Calculated properties

Crystal & System & Method & Remark & Result \\
\hline
free-standing (100) slab of polar orthorhombic (Pca21) HfO2 with 6 cation layers & polar axis: c, biaxial strain: +1.5%, adsorbates: none & PBEsol on r²SCAN+rVV10 geometries & not checked against measurements & energy of the equally strained crystal that it was cut from relative to the bulk monoclinic (P21/c) phase without strain 79.5 meV per cation \\
glassy InGaZnO4 & O atom (bonded to 1 In, 1 Ga and 1 Zn at 1.90 to 2.11 Å), quenched, defect-free, sample ID 4 & r²SCAN with semicore states & such values missed their lab check; a learned potential made the glass & quadrupole coupling C_Q of ¹⁷O 4.90 MHz \\
clean (0001) surface of ruthenium & reaction [C4H10O3P]H* + Ru(EtCp)(dmpd) → [C4H10O3P]Ru(EtCp)* + Hdmpd (Ru(EtCp)(dmpd) = (2,4-dimethylpentadienyl)(ethylcyclopentadienyl)ruthenium) at a full inhibitor layer of butylphosphonic acid (bound by BuPO3H2 → PC4H10O3* + ½ H2; 5.7 per nm²), at a gas pressure of 10 Pa, in a 1.57 nm² simulation cell & transition-state theory on rev-vdW-DF2//r²SCAN+rVV10 & not checked against measurements; from a constrained structure, not a true saddle; the final products' energy is unknown; the reference layer relaxed to a lower form; with estimated vibrations & log10 of the net rate per site in s⁻¹, ignoring competing reactions (150 °C) -80.1; log10 of the net rate per site in s⁻¹, ignoring competing reactions (250 °C) -65.0; log10 of the net rate per site in s⁻¹, ignoring competing reactions (350 °C) -54.7 \\
chlorine-passivated silicon (111) surface & reaction GeH4(g) + Cl* → GeH3* + HCl(g) (exchange with a surface group; the two bonds swap partners) at a surface Si atom, cell area 1.15 nm² & transition-state theory on RPBE//r²SCAN+rVV10 & not checked against measurements & log10 of the rate of crossing the barrier in s⁻¹ (from the gas at 1 Torr, per free site, 400 °C) -27.2; log10 of the rate of crossing the barrier in s⁻¹ (from the gas at 1 Torr, per free site, 600 °C) -20.2; log10 of the rate of crossing the barrier in s⁻¹ (from the gas at 1 Torr, per free site, 800 °C) -15.7; log10 of the rate of crossing the barrier in s⁻¹ (from the gas at 1 Torr, per free site, 1000 °C) -12.7 \\